Calculated properties

CoCd (space group #191) (spins up-up-down) was studied in PBEsol+SOC, where its maximum spin magnetic moment on a single atom equals 0.819 μB, its magnitude of the largest atomic orbital magnetic moment equals 0.077 μB and its energy relative to the state initialized with parallel spins equals 147.2 meV per Co atom.